GGA-PBEsol predicts that Ba₄SbTe₂Cl in No. 139 has an energy of formation of -1.72 eV/atom. r²SCAN gives the Ta-Mn-Pt compound TaMn₄Pt in No. 216 an energy of formation of 0.08 eV/atom. r2SCAN+D3(BJ) predicts that SnZrS3Se in Cm has an energy of formation of -1.12 eV/atom. r²SCAN predicts that HgSn₃Te₃Se in No. 38 has an energy of formation of -0.25 eV/atom. HSE gives Cs3TaSe2Po2 in Fmm2 an energy of formation of -1.02 eV/atom. RPA@r2SCAN predicts that the Ti-Au-Ga compound TiAuGa in No. 216 has an energy of formation of -0.38 eV/atom. HSE predicts that SrHfPtAs₂ (strontium hafnium platinum arsenide) in No. 119 has an energy of formation of -1.12 eV/atom. MS-B86bl gives LiAg3TiSe4 in P-43m an energy of formation of -0.61 eV/atom. HSE predicts that Ti₃ZnN (titanium zinc nitride) in No. 194 has an energy of formation of -0.87 eV/atom. optB88-vdW gives BaSrSc₂Te₆ (barium strontium scandium telluride) in No. 8 an energy of formation of -1.32 eV/atom. r2SCAN+D3(BJ) gives Y₈Si₅C in No. 82 an energy of formation of -0.74 eV/atom. BEEF-vdW gives SnSi5 in I-4m2 an energy of formation of 0.11 eV/atom. GGA-PBEsol gives the Cu-Pt-In compound Cu₂PtIn in No. 139 an energy of formation of -0.18 eV/atom. r²SCAN gives HfHgS₂ (hafnium mercury sulfide) in No. 156 an energy of formation of -1.34 eV/atom. optB88-vdW gives Cs2GeS3 in C2/m an energy of formation of -1.17 eV/atom. LAK gives Cd₂ZnSTe₂ in No. 44 (remark: doubtful: it includes the strain energy of another functional's geometry) an energy of formation of -0.67 eV/atom. WC gives VWGe₂Si₂ in No. 99 (remark: doubtful: it includes the strain energy of another functional's geometry) an energy of formation of -0.28 eV/atom. HSE predicts that the Ba-Rh-Cu compound BaRh₂Cu in No. 166 has an energy of formation of -0.17 eV/atom. r²SCAN predicts that the Hf-Zr-Ta-Mn compound HfZr₂Ta₃Mn₆ in No. 65 has an energy of formation of -0.02 eV/atom. GGA-PBEsol gives ScGaO₃ (scandium gallium oxide) in No. 167 an energy of formation of -2.62 eV/atom. HSE gives BaLi₄As₂ (barium lithium arsenide) in No. 166 an energy of formation of -0.96 eV/atom. r2SCAN+D3(BJ) predicts that ordered BeSe₀.₇₅S₀.₂₅ in No. 107 has an energy of formation of -0.85 eV/atom. r²SCAN gives the Eu-Mg-In compound EuMg₆In₂ in No. 123 an energy of formation of -0.20 eV/atom. MS1 gives CaBiSbTiO₆ in No. 146 an energy of formation of -2.17 eV/atom.